Formula, Case, Functional, Remark, Arrhenius activation energy for desorption of the gaseous product at 250 °C [eV], Decadic logarithm of the rate constant for release of the gaseous product from the surface in s⁻¹ at 250 °C
a-SiO2 (4.1 OH/nm²), "reaction OH* + ethanedithiol → C2H5S2* + H2O (ethanedithiol = 1,2-ethanedithiol), 1.45 nm² supercell, gas pressure 10 Pa", transition-state theory on HSE06-D3(BJ)//r2SCAN+rVV10, not checked against measurements; one patch of a glass that a learned potential made; the slab has a lower form, 0.56, 10.7